- orthorhombic Pca2₁ ZrO₂, clamped to the polar phase's (111) plane at -2% biaxial strain, in its own lowest orientation: r²SCAN+rVV10 CN_eff(Zr) 6.8, average bond length of Zr 2.133 Å, CN_eff(O) 3.4, average bond length of O 2.131 Å